{"compound": "Ag15GaBP15N32", "space_group": "I-4", "method": "r²SCANh", "mass density [g/cc]": 6.28}
{"compound": "ScInTe2", "space_group": "R-3m", "method": "r2SCAN", "mass density [g/cc]": 5.59, "energy relative to competing phases [meV per atom]": 25, "crystal binding energy relative to isolated atoms [eV/atom]": 3.74, "DOS at EF [per eV per atom]": 0.10}
{"compound": "Li2Mo3Se4", "space_group": "P1", "method": "r2SCAN", "mass density [g/cc]": 6.07, "energy relative to competing phases [meV per atom]": -6, "crystal binding energy relative to isolated atoms [eV/atom]": 4.25}
{"compound": "MgNi2O4", "space_group": "P2/m", "method": "r²SCAN+U", "mass density [g/cc]": 4.89, "energy relative to competing phases [meV per atom]": 15}
{"compound": "GeSiB6", "space_group": "Imma", "method": "r2SCAN", "mass density [g/cc]": 3.31, "energy relative to competing phases [meV per atom]": -2, "crystal binding energy relative to isolated atoms [eV/atom]": 5.72}
{"compound": "Li11Mg2Ga5Al6O24", "space_group": "P1", "method": "r2SCAN", "mass density [g/cc]": 3.36, "energy relative to competing phases [meV per atom]": 26, "crystal binding energy relative to isolated atoms [eV/atom]": 5.23}
{"compound": "4H-zinc monoselenide", "method": "r²SCAN+rVV10", "mass density [g/cc]": 5.34, "energy relative to competing phases [meV per atom]": -492, "crystal binding energy relative to isolated atoms [eV/atom]": 3.02, "lab value": "ZnSe (F-43m): density = 5.26 g/cm³ (300 K), cohesive energy = 2.699 eV per atom"}
{"compound": "zinc pyroarsenate (Zn2As2O7)", "space_group": "P21/c", "method": "r2SCAN", "mass density [g/cc]": 4.88, "energy relative to competing phases [meV per atom]": 4, "crystal binding energy relative to isolated atoms [eV/atom]": 4.07}
{"compound": "Ta9C2N7", "space_group": "R-3m", "method": "r2SCAN", "mass density [g/cc]": 14.90, "energy relative to competing phases [meV per atom]": 44, "crystal binding energy relative to isolated atoms [eV/atom]": 7.85, "DOS at EF [per eV per atom]": 0.07}
{"compound": "NaRhSi2O6", "space_group": "C2/c", "method": "r2SCAN", "mass density [g/cc]": 4.30, "crystal binding energy relative to isolated atoms [eV/atom]": 5.64}
{"compound": "Tb6PtI10", "space_group": "P-1", "method": "r²SCAN+rVV10", "mass density [g/cc]": 6.36, "energy relative to competing phases [meV per atom]": -14}
{"compound": "BeB2C2", "space_group": "P-421m", "method": "r2SCAN", "mass density [g/cc]": 2.90, "crystal binding energy relative to isolated atoms [eV/atom]": 6.22}